DFT results

(100)-oriented δ-ZnCl2 surface, reaction Zn* + 2 Cl* + HNMe2(g) → Zn vacancy + ZnCl(NMe2)(g) + HCl(g) at a top Zn atom (originally bonded to 4 Cl), 1.82 nm² cell / r2SCAN+rVV10 (remark: this method missed its lab check on which materials etch) / overall reaction energy, normalized per atom removed: 3.85 eV
diamond-cubic Ge (space group Fd-3m), O on Ge's site, net spin 0 μB at charge 0 and 1 μB at charge -1 / HISS (remark: it has rearranged away from the named sites; such values missed their lab check) / E_rel (q = 0, from the q = -1 geometry): 0.12 eV / Huang–Rhys factor S for relaxation in charge state 0 from the geometry of charge state -1: 10 / effective vibrational quantum ħΩ at charge 0 along the generalized coordinate Q between charge states 0 and -1: 12 meV / E_rel (q = -1, from the q = 0 geometry): 0.12 eV / Huang–Rhys factor S for relaxation in charge state -1 from the geometry of charge state 0: 11 / effective vibrational quantum ħΩ at charge -1 along the generalized coordinate Q between charge states 0 and -1: 12 meV
gas-phase protolysis Rh(acac)(cod) + HCl → Rh(cod)Cl + Hacac, Hacac: acetylacetone (enol), acac: acetylacetonate, cod: 1,5-cyclooctadiene / r2SCAN-D4//ωB97X-D3(BJ) (remark: the same calculation in ωB97M-V missed its lab check on activation energies; the saddle lies below the separated products) / H(TS) − H(separated reactants) at 298 K on the singlet (S = 0) surface: 11.2 kJ/mol
loss of one H atom from adsorbed HCOO to the Ir(111) surface, leaving CO2* and H* / harmonic transition-state theory on RPBE//rev-vdW-DF2 / log10 k_fwd (s⁻¹) at 200 °C: 1.6 / log10 k_fwd (s⁻¹) at 300 °C: 3.6 / log10 k_fwd (s⁻¹) at 400 °C: 5.1 / log10 of the reverse rate constant in s⁻¹ at 300 °C, per site at unit coverages: -2.8
Ge monolayer on Si(001)-(2×1), bare except at the reaction site, reaction SiCl2* → SiCl* + Cl* (decomposition of an adsorbed fragment; the group's Cl moves to a surface Ge atom that is two bonds from its site) bridging the two atoms of one dimer (Ge and Ge), 2.36 nm² cell / r2SCAN+rVV10 (remark: not checked against measurements) / reaction energy: 0.44 eV
a-InGaZnO (In:Ga:Zn = 5:1:6), Zn atom (bonded to 4 O; 2.39 Å from the defect) at interstitial H (charge -1; as a hydroxyl; nearest metals Zn at 2.4 Å, Ga at 2.5 Å, Zn at 2.6 Å, In at 2.8 Å and In at 3.0 Å) / r2SCAN (remark: such values missed their lab check; a learned potential made the glass; it may ionize in a larger cell; metals trap two of the electrons, and in HSE06 such forms are almost never as stable as charge +1) / ⁶⁷Zn quadrupole coupling C_Q (eQV_zz/h): 30.8 MHz / EFG asymmetry parameter η: 0.53
gas-phase GeCl3(NSi2H6) fragmenting into GeCl2(NSi2H6) and atomic chlorine / r2SCAN-D4//ωB97X-D3(BJ) (remark: not checked against measurements) / bond dissociation energy at 0 K: 3.79 eV
gaseous Hf(MeCp)2Me(OMe), name: methoxo(methyl)bis(methylcyclopentadienyl)hafnium / ωB97M-V without VV10//ωB97X-D3(BJ) / dipole moment μ: 2.08 D
a-InGaZnO (In:Ga:Zn = 2:1:2), O atom (bonded to 3 In and 1 Zn; 3.34 Å from the defect) at interstitial H (charge -1; as a hydroxyl; nearest metals Zn at 2.4 Å, Zn at 2.4 Å, Zn at 2.6 Å, In at 2.9 Å and In at 3.0 Å) / r2SCAN (remark: not checked against measurements; a learned potential made the glass; it may ionize in a larger cell; metals trap two of the electrons, and in HSE06 such forms are almost never as stable as charge +1; includes a lasting rearrangement of the glass; without the cell's charged background, about 0.2 eV higher per unit of positive charge; with the core hole its sign may differ) / initial-state oxygen 1s core-electron binding energy minus its mean value in the film without defects: -0.30 eV / ΔE_B(O 1s, initial state) with respect to the same site in the defect-free cell: -0.54 eV
rock-salt TiC (space group Fm-3m), Ag on Ti's site / r2SCAN (remark: not checked against measurements) / diagonal component of the isotropic elastic dipole tensor, P_11 = P_22 = P_33 (positive for lattice expansion): 5.4 eV
HCl adsorbed on hydroxylated monoclinic HfO2(001), with 7.6 bridging OH per nm², coverage 0.95 per nm², intact / r2SCAN+rVV10 (remark: not checked against measurements; at best metastable, as a reacted form is lower in r2SCAN+rVV10) / E_ad (negative values indicate attraction to the surface): -0.40 eV
CuAl2 (space group I4/mcm), W on Al's site / RPBE (remark: not checked against measurements) / formation energy relative to the most stable W site in the extreme Cu-rich limit, where a native defect has zero formation energy: 0.00 eV / formation energy relative to the most stable W site in the extreme Al-rich limit, where a native defect has zero formation energy: 0.42 eV / formation energy above that of the most favorable W site, for chemical potentials at the middle of their allowed range: 0.00 eV
the reaction AlF* + H* → Al* + HF* on Ru(0001) / RPBE//rev-vdW-DF2 (remark: this method puts whole depositions too far uphill) / ΔE of reaction with adsorbates at infinite separation: 2.49 eV
organosilicate glass (SiCOH) with CH3/Si = 1 (Si22C22O33H66 model), reaction Si-CH3 + HCl → Si-Cl + CH4 of one molecule with one Si-CH3 bond, at one 1.84 Å bond picked as typical, with the attacked Si bonded to 3 O and 1 C, and the leaving C to 3 H and 1 Si at angles of 109°, 112° and 112° to the bond / transition-state theory on r2SCAN+rVV10 (remark: not checked against measurements; the glass is a bond-switching model; no tunnelling or back reaction) / log10 of the pre-exponential factor in s⁻¹ at 900 °C, including the zero-point contribution: 12.3
exchange reaction MoF6(g) + Al(CH3)2Cl(g) → MoClF5(g) + Al(CH3)2F(g) / transition-state theory with Eckart tunneling on PBE0-D3(BJ)//ωB97X-D3(BJ) (remark: not checked against measurements) / common logarithm of the high-pressure limiting rate coefficient in cm³ molecule⁻¹ s⁻¹ at 100 °C: -16.9 / common logarithm of the high-pressure limiting rate coefficient in cm³ molecule⁻¹ s⁻¹ at 200 °C: -16.4 / common logarithm of the high-pressure limiting rate coefficient in cm³ molecule⁻¹ s⁻¹ at 300 °C: -16.1 / common logarithm of the high-pressure limiting rate coefficient in cm³ molecule⁻¹ s⁻¹ at 400 °C: -15.8
polar orthorhombic Hf0.5Zr0.5O2 (space group Pca2_1) with 6.25% of the cations replaced by Al and 6.25% by Ta, stress-free, one quasi-random Hf14Zr14Al2Ta2O64 cell, uniform polarization reversal with the polar and spacer layers swapping roles / HSE06 on r2SCAN+rVV10 geometries (remark: another path to the same state is lower) / calculated band gap E_g (at the transition state): 5.62 eV
aqueous-phase oxidation of the Ge-H bond in the Ge(GeH3)3-H cluster model of Ge by the HO2⁻ anion, 3 further explicit waters, etchant at 1 mol/L, one-step oxidation / ωB97M-V/SMD//B3LYP-D4 (remark: this method missed its lab check; probably too high, as this functional overestimates saddles with a long O-O bond) / electronic energy of the transition state relative to the separated reactants (Ge-O forms, H-O forms, Ge-H breaks and O-O breaks): 82.3 kJ/mol
adsorbate-free GaN(10-10) at an in-plane lattice strain of +3.0%, neutral Mg atom on Ga's site, 1.40 nm² cell / RPBE//r2SCAN+rVV10 (remark: r2SCAN+rVV10 missed its lab check; a carrier lies partly on the slab's underside; its electronic state is in doubt; may include the trapping of the dopant's carrier) / ΔE_seg(L6→L1, the top layer), negative for favourable segregation: -0.70 eV / 6th-to-2nd-layer segregation energy, negative when segregation is favoured: 0.16 eV / E_seg (layer 6 → layer 3), negative if favorable: -0.34 eV / segregation energy from layer 6 to layer 4, negative if favorable: -0.01 eV
a-InGaZnO (In:Ga:Zn = 2:1:1), H atom (of a hydroxyl; nearest O at 0.981 and 2.04 Å; its O has In at 2.15 Å (which has 5 O), In at 2.25 Å (5 O), In at 2.35 Å (4 O)) at interstitial H (charge -1; as a hydroxyl; nearest metals In at 2.5 Å, In at 2.7 Å, Zn at 2.7 Å, In at 2.8 Å and Ga at 3.0 Å) / r2SCAN (remark: such values missed their lab check, which had only other elements; a learned potential made the glass; metals trap two of the electrons, and in HSE06 such forms are almost never as stable as charge +1; includes a lasting rearrangement of the glass) / C_Q (e²qQ/h) of ²H: 0.249 MHz / EFG asymmetry parameter η: 0.05
the gas-phase protolysis ZrCl4 + H2O2 → Zr(OOH)Cl3 + HCl / transition-state theory with Eckart tunneling on ωB97M-V//ωB97X-D3(BJ) (remark: this method missed its lab check on rates) / base-10 logarithm of the high-pressure-limit probability of reaction per collision at 100 °C: -4.7 / base-10 logarithm of the high-pressure-limit probability of reaction per collision at 200 °C: -4.7 / base-10 logarithm of the high-pressure-limit probability of reaction per collision at 300 °C: -4.7 / base-10 logarithm of the high-pressure-limit probability of reaction per collision at 400 °C: -4.6
a-SiO2 (4.1 OH/nm²), (cyclopentadienyl)tris(dimethylamido)hafnium adsorbed on a full inhibitor layer of bis(dimethylamino)dimethylsilane (bound by SiMe2(NMe2)2 + H* → SiC4H12N* + C2H7N; 2.1 per nm²), less one molecule per cell,, 1.45 nm² cell, gas at 10 Pa / transition-state theory on r2SCAN+rVV10 (remark: not checked against measurements; one patch of a glass that a learned potential made; the reference layer relaxed to a lower form; the slab has a lower form; with estimated vibrations) / log10 of the equilibrium site occupancy (fraction of sites) by the intact molecule at 250 °C, neglecting reactions: -7.7
gas-phase dissociative ionization e⁻ + GaMe(AsH3) → GaMe + AsH3⁺ + 2 e⁻ / r2SCAN-D4//ωB97X-D3(BJ) (remark: not checked against measurements) / thermochemical threshold at 0 K: 9.83 eV
hydroxylated monoclinic ZrO2(-111), with 4.5 bridging OH per nm², carrying the product of O-H* + Ru(EtCp)2 → O-Ru(EtCp)* + EtCpH, H2 adsorbed, 1.33 nm² cell, gas at 10 Pa / transition-state theory on HSE06-D3(BJ)//r2SCAN+rVV10 (remark: not checked against measurements; the precursor's own reaction is doubtful) / log10 of the equilibrium site occupancy (fraction of sites) by the intact molecule at 250 °C, neglecting reactions: -9.1
polar Pca2₁ phase of ZrO2 with 6.25 cat.% Ga and compensating vacancies on 1.56% of O sites, (001) film at +1% biaxial strain, one quasi-random Zr30Ga2O63 cell / HSE06 on r2SCAN+rVV10 geometries (remark: not checked against measurements) / calculated band gap E_g (counting any defect levels): 5.09 eV